DFT results

HSE06 ΔSCF on r2SCAN geometries predicts that a Pb-for-Zr substitution in monoclinic ZrO₂ (charge 0, atom: Zr with 7 O at 2.05 to 2.28 Å, 3.5 Å from the defect) (remark: such values missed their lab check, which had only other elements) has a Zr 3d core-electron binding energy shift (ΔCEBE) relative to the pristine lattice of -0.08 eV.